Calculated properties

Compound; Symmetry; System; Functional; Remark; Result
4H-silicon carbide; -; F–Sc complex (F_i–Sc_Si), 4H, q = 0, sites: C (4 Si at 1.89 Å) and Si (4 C at 1.88–1.89 Å); r2SCAN; -; "mean Bader charge per atom for 2 C atoms lying 2.2 Å from the defect center -2.61 e; Bader effective charge of an individual C atom at a distance of 2.3 Å from the defect center -2.61 e; Bader effective charge of an individual C atom at a distance of 2.4 Å from the defect center -1.49 e; Bader effective charge of an individual Si atom at a distance of 3.0 Å from the defect center 2.75 e; Bader effective charge of an individual C atom at a distance of 3.1 Å from the defect center -2.60 e; mean Bader charge per atom for 4 Si atoms lying 3.2 Å from the defect center 2.73 e"
rutile TiO2; P42/mnm; Re on Ti's site, net spin 1 μB at charge +2 and 2 μB at charge +1, in a metastable form at charge +1; HSE06 + one-dimensional multiphonon theory; "depends on the cell's size; the host also self-traps holes; depends on where the coupling is taken; such values missed their lab check badly, and real capture can be far faster"; "direct non-radiative multiphonon capture cross-section for holes at 300 K, defect initially in charge state +1 1.8e-19 cm²; direct non-radiative multiphonon capture cross-section for holes at 150 K, defect initially in charge state +1 5.4e-20 cm²; direct non-radiative multiphonon capture cross-section for holes at 450 K, defect initially in charge state +1 7.2e-19 cm²; nonradiative hole capture coefficient at 300 K, direct multiphonon emission, for a centre initially in charge state +1 1.3e-12 cm³/s; local Arrhenius activation energy of the cross-section for capturing a hole at charge +1, near 300 K 0.07 eV"
Si0.5Ge0.5(100) with each dimer bearing OH at its Si end and H at its Ge end, on alternating sides from dimer to dimer along the row; -; band of the bend of GeH bonded to three Si (2 modes per cell) at the reacting site after the step O-H* + SiMe3(NMe2) → O-SiMe3* + HNMe2, 1.2 nm² supercell; PBEsol; "not checked against measurements; one random arrangement of the alloy; the product may have lower forms"; IIR per cell (E ⊥ surface) 0.8 km/mol
polar Pca2₁ ZrO2 containing La on 6.25% of cation sites together with compensating O-site vacancies on 1.56% of O sites; -; (001) epitaxial film, biaxial strain of +2%, alloy modelled by one Zr30La2O63 SQS, spatially uniform switching by oxygen transit through the metal planes, via Pbcm; r2SCAN; "the same calculation in r2SCAN+rVV10 missed its lab check; real films switch at far lower fields"; "intrinsic coercive field from max. dE/dP along the path, forward switching 14.7 MV/cm; backward-switching intrinsic Ec, from the steepest gradient of the energy–polarization path 14.6 MV/cm"
adsorbate-free W(110); -; C atom (bonded to H, 2 C and Hf, and to W of the surface) of intact adsorbed HfCp(NMe2)3, adsorption density 0.88 nm⁻²; RPBE ΔSCF on r2SCAN+rVV10 geometries; "its lab check passed, but had no case like this; partly dissociated, with a bond stretched by over 18%"; C 1s core-level binding energy (CLBE, Fermi-level reference, aligned to one measured peak) 284.00 eV
In-Zn-O in the amorphous phase (In:Zn at. ratio 2:1); -; "O atom (bonded to 2 In and 1 Zn; to 3 In and 1 Zn without the defect; 2.62 Å from the defect) at interstitial H (charge -1; as a hydroxyl; nearest metals In at 2.4 Å, In at 2.6 Å, Zn at 2.7 Å, Zn at 2.7 Å and In at 2.8 Å)"; r2SCAN; "not checked against measurements; a learned potential made the glass; it may ionize in a larger cell; metals trap two of the electrons, and in HSE06 such forms are almost never as stable as charge +1; without the cell's charged background, about 0.2 eV higher per unit of positive charge; with the core hole its sign may differ"; "O 1s BE shift (initial state only) vs. mean O BE of the defect-free film -0.60 eV; ΔEB(O 1s, initial state) with respect to the same site in the defect-free cell -0.40 eV"
In-Zn-O in the amorphous phase (In:Zn at. ratio 1:1); -; "Zn atom (bonded to 4 O; 3.57 Å from the defect) at an O vacancy (charge +2; the missing O was bonded to 2 In and 2 Zn; nearest metals Zn at 2.4 Å, In at 2.5 Å, Zn at 2.7 Å, In at 2.8 Å and Zn at 2.9 Å)"; r2SCAN; "not checked against measurements; a learned potential made the glass; without the cell's charged background, about 0.2 eV higher per unit of positive charge; with the core hole its sign may differ"; "Zn 1s BE shift (initial state only) vs. mean Zn BE of the defect-free film 0.10 eV; ΔEB(Zn 1s, initial state) with respect to the same site in the defect-free cell 0.05 eV"
N2H4(ads) → NH2NH(ads) + H(ads) on Ru(0001) at a CH2CHCHCH2 precoverage of 2.0 nm⁻²; -; 1.02 nm² surface supercell; harmonic transition-state theory on r2SCAN+rVV10//rev-vdW-DF2; the same calculation in rev-vdW-DF2 missed its lab check on clean surfaces' barriers; "log10 of the forward rate constant in s⁻¹ at 200 °C 7.3; log10 of the forward rate constant in s⁻¹ at 300 °C 8.4; log10 of the forward rate constant in s⁻¹ at 400 °C 9.2; lg(k_rev/s⁻¹) at 300 °C, site-normalised, unit coverages 0.0"
perovskite-type SrTiO3/SrHfO3 superlattice with (110) interfaces; -; 1 and 3 cation planes in alternation, σ = 0 cell, space group P21, pc a ≤ b, monodomain, clamped, 0 K; r2SCAN+rVV10 with PBEsol's Born charges and ε∞; "not checked against measurements; the cell is polar, so this may be a frozen ferroelectric's response; omits the quantum motion that keeps real SrTiO3 non-polar"; "mean zero-frequency dielectric permittivity ε(0) 32.2; cross-plane static dielectric constant κ 37.3; εa(0) 35.0; static κ along the b axis 35.1; static dielectric constant along c 26.6"
the reaction NbF5* → NbF4* + F* on Si-terminated NbSi2(10-12) precovered with 3.3 N(CH3)2 per nm²; -; 1.53 nm² cell; harmonic transition-state theory on r2SCAN+rVV10//rev-vdW-DF2; "the same calculation in rev-vdW-DF2 missed its lab check on clean surfaces' barriers; the surface itself rearranges; an adsorbed state may be short-lived; the search may have missed a lower arrangement of the layer; may be too fast, as any rise to the separated fragments isn't counted"; "log10 of the forward rate constant in s⁻¹ at 200 °C 12.7; log10 of the forward rate constant in s⁻¹ at 300 °C 12.7; log10 of the forward rate constant in s⁻¹ at 400 °C 12.6"
the reactant complex of the gas-phase ligand exchange W(CH3)3Cl3 + Al(CH3)3 → W(CH3)4Cl2 + Al(CH3)2Cl; -; singlet; r2SCAN-D4//ωB97X-D3(BJ); not checked against measurements; ΔH(298 K) relative to separated reactants -36.5 kJ/mol
hexagonal AlCTa2; P6_3/mmc; N diffusing interstitially, highest saddle on the three-dimensional diffusion path, nearest neighbours of N: 6 Ta, host C displaced from lattice positions; r2SCAN; rough, from a coarse k-mesh; V_rel 9.9 Å3
bare Al(111); -; "surface Al atom (bonded to 7 Al, and to C of the adsorbate; 0.3 Å above the adsorbate-free surface's top heavy atom) beside the adsorbed product of the step CoCp2 → Co(C5H5)* + C5H5*, coverage 0.91 per nm²"; r2SCAN on r2SCAN+rVV10 geometries; the product may have lower forms; "net Bader charge of the aluminum atom in the ground state 0.56 e; final-state partial charge on Al from Bader analysis, including the charge of the core hole -0.73 e"
bare monoclinic HfO2(-111); -; "C atom (in C2H6N; bonded to 3 H and N; one of 2 alike) of the adsorbed product of the step ZrCp(NMe2)3 → Zr(C5H5)(NMe2)2* + NMe2*, coverage 0.76 per nm²"; r2SCAN ΔSCF on r2SCAN+rVV10 geometries; "its lab check passed, but had no case like this; the product may have lower forms"; C 1s binding energy (referenced to the vacuum level of the adsorbate-free surface, calibrated to one measured line) 290.30 eV
hexagonal ZnO (zinc(II) oxide); P6_3mc; brittle cleavage parallel to the (0001) crystallographic plane, wurtzite structure, stepped cleavage in a 6.48 × 6.48 Å surface cell at 60°; r2SCAN; "not checked against measurements; may depend on the slab's thickness"; relaxed work of separation W_sep for the lowest-energy structure found with r2SCAN (both surfaces combined) 3.09 J/m^2
Ta diffusion along the coincidence interface of Ru(0001) with Si-terminated 3C-SiC(111); -; matched at 4:3 surface cells, rotated by 30°, SiC strained by 1.4% and 1.4%; r2SCAN; "this method missed its lab check; an idealized interface"; "activation energy Q for diffusion parallel to [2-1-10], incl. any defect formation 4.74 eV; activation energy Q for diffusion parallel to [01-10], incl. any defect formation 4.74 eV; minimum activation energy over directions, referenced to bulk diffusion -0.35 eV; Qgb,min − Q_bulk + E_seg -1.26 eV"
EtSH adsorbed on AlN(10-10), with one F on each top Al and one H on each top N; -; molecular adsorbate, areal density 1.08 nm⁻²; RPBE-D3//r2SCAN+rVV10; not checked against measurements; binding energy to the surface (negative if bound) -0.61 eV
MgO; Fm-3m; F on O's site next to F on O's site, charge +1, spin 1/2, about D2h symmetry, nucleus: Mg with 4 O at 2.02 to 2.09 Å, with the most spin, mean of 2 alike; PBEsol on HSE06 geometries; "this charge is never the stable one; the isotropic part lacks core polarization"; "A_iso(²⁵Mg) -61.6 MHz; axial component b of the ²⁵Mg hyperfine tensor (A∥ = A_iso + 2b) -1.48 MHz"
initially clean Nb(110) after adsorption of 4.3 H atoms per nm²; -; surface unit cell of 0.92 nm²; r2SCAN+rVV10; -; "mean Bader charge before modification of surface Nb bonded to 1 H of the added atoms -0.10 e; ⟨q_Bader⟩ after modification, surface Nb coordinated by 1 added H 0.11 e; initial mean bond distance to back-bonded Nb neighbours, intact bonds, for surface Nb that takes up 1 added H 2.827 angstrom; dbb(Nb–Nb), mean over intact back bonds, after modification, surface Nb bonded to 1 added H 2.834 angstrom"
(Ca, Si)-codoped w-AlN with Ca on 16.7% and Si on 16.7% of cation sites; -; film orientation (0001), biaxial strain +2%, one Al32Ca8Si8N48 SQS, switching path: uniform, via layered hexagonal; HSE06 on r2SCAN+rVV10 geometries; not checked against measurements; energy barrier for polarization reversal 368.8 meV per formula unit
bare ZrN(100); -; ordered monolayer of the carboxylic acid C9H18O2 (R-COOH → RCOO* + ½ H2, R = octyl), 4.77 molecules per nm², 1 per cell; optB88-vdW on rev-vdW-DF2 geometries; not checked against measurements; reaction energy per molecule relative to the uncoated surface and gas-phase molecules (negative = favorable) -3.98 eV
In-Ga-O in the amorphous phase (In:Ga at. ratio 1:5); -; "Ga atom (bonded to 4 O; 3.72 Å from the defect) at interstitial H (charge +1; as a hydroxyl; nearest metals Ga at 2.4 Å, Ga at 2.6 Å, Ga at 2.7 Å, In at 2.8 Å and In at 2.9 Å)"; r2SCAN; "not checked against measurements; a learned potential made the glass; without the cell's charged background, about 0.2 eV higher per unit of positive charge; with the core hole its sign may differ"; "Ga 1s BE shift (initial state only) vs. mean Ga BE of the defect-free film 0.16 eV; ΔEB(Ga 1s, initial state) with respect to the same site in the defect-free cell -0.09 eV"
anatase-type TiO2 containing 1 interstitial Li and 1 Ti-site Sc for every 16 formula units; -; most stable configuration found, fully relaxed cell, orthorhombic Pmm2, parent anatase axes with a ≤ b; r2SCAN+rVV10; "not checked against measurements; includes local shifts around the defects"; "mean Ti polar displacement ⟨ua⟩ 0.000 angstrom; mean Ti polar displacement ⟨ub⟩ 0.000 angstrom; mean polar off-centring of titanium along the c axis 0.002 angstrom"
V_O near the interface of SiO2 on Si0.5Ge0.5(001), Si0.5Ge0.5 lattice-matched in plane to Si; -; 0.9 Å into the Si0.5Ge0.5 from interface 1, total charge 0, reaction: Si-Si + H2O → Si-OH + H-Si; HSE06 + transition-state theory with a kT/h prefactor; "one path at one site in one model; the bonds that change differ from those named; the reactants have a lower arrangement; not checked against measurements"; "decadic logarithm of the forward rate constant in 1/s, corrected for zero-point energy, at 125 °C 9.8; decadic logarithm of the forward rate constant in 1/s, corrected for zero-point energy, at 400 °C 11.3"